DFT results

compound; method; shortest interfacial Al–Ta bond, adsorbate Al to surface Ta [angstrom]; nearest-neighbor distance from adsorbate Al to surface Al [angstrom]; Al–C bond distance in the adsorbate [angstrom]; C–H bond distance in the adsorbate [angstrom]
Al(CH3) adspecies on the Al termination of Al3Ta(110); rev-vdW-DF2; 2.62; 2.71; 1.97; 1.10